Computed values

Within DFT-r2SCAN, PtSi4C4Sn [P3m1] (+0.5% (11-20) biaxial strain) is found to have an a of 3.195 angstrom, a lattice parameter c of 14.57 angstrom, a ρ_calc of 6.137 g/cm3, an average nearest-neighbor distance ⟨dNN⟩ of 1.938 angstrom, a distance from carbon to the closest atom in its first coordination shell of 1.841 angstrom and a distance from carbon to the furthest atom in its first coordination sphere of 1.955 angstrom.
Within DFT-PBEsol, Ba3B2Ti3O12 [P-62m] is found to have a formation energy per atom of -3.03 eV/atom.
Within DFT-r2SCAN, monoclinic hafnium dioxide (+1% (010) biaxial strain) is found to have an energy relative to the unstrained structure of 1.859 meV/atom and an average in-plane stress (tensile positive) of 2.913 GPa.
Hg4SSeTe2 [P3m1] was studied in DFT-r2SCAN, where its lowest zone-center optical phonon frequency (negative if imaginary) equals 14.98 cm^-1.